crystal; space group; theory; result
AgMgGe2O6; C2/c, monoclinic; r2SCAN; "electric field gradient Vzz at Ag 15.3 ×10²¹ V/m²; EFG asymmetry (Ag) 0.11; electric field gradient Vzz at Mg -3.44 ×10²¹ V/m²; EFG asymmetry (Mg) 0.07; magnitude of the Mg quadrupole coupling constant 16.6 MHz; highest pure quadrupole resonance frequency of magnesium 4.97 MHz"
U3Hf2ZrN6; C2/m; r2SCAN; "electric field gradient Vzz at Hf 0.17 ×10²¹ V/m²; EFG asymmetry (Hf) 0.37; magnitude of the Hf quadrupole coupling constant 13.8 MHz; highest pure quadrupole resonance frequency of hafnium 2.92 MHz; electric field gradient Vzz at Zr 0.26 ×10²¹ V/m²; EFG asymmetry (Zr) 0.42"